Simulation summary

## hexagonal BN, interstitial hydrogen paired with a boron vacancy, at the measured lattice, charge 0, spin 1, about C2v symmetry, nucleus: N with 3 B at 1.44 to 1.45 Å, 2.36 Å from the atom with the most spin, mean of 2 alike, the higher in isotropic coupling's size of 2 such
DD-PBE0 on HSE06 geometries results
remark: the sign means little, as η is near 1
¹⁴N nuclear quadrupole coupling constant: 0.39 MHz

## alpha-GaN, interstitial titanium, charge +2, spin 1, about C3v symmetry, nucleus: N with 4 Ga at 1.91 to 1.95 Å, 4.14 Å from the atom with the most spin, mean of 3 alike
r2SCAN on HSE06 geometries results
¹⁴N nuclear quadrupole coupling constant: 0.30 MHz
spin-up minus spin-down electron count in the atom's Voronoi cell: 0.005 electrons